{"formula": "intermediate state in In-O bond cleavage by F⁻(aq) in In2O3 modeled as the cluster InCl2(H2O)-OIn(OH)2(H2O)", "case": "3 further explicit waters, etchant at 1 mol/L, a path on which the metal first binds the new group; at this point: with the bond whole and a new group other than water on the metal", "xc": "B3LYP-D4/C-PCM", "r(In–O_leaving) [Å]": 2.182, "indium–fluorine distance in the new bond [Å]": 2.121, "angle between the newly formed bond and the leaving-group bond [°]": 86}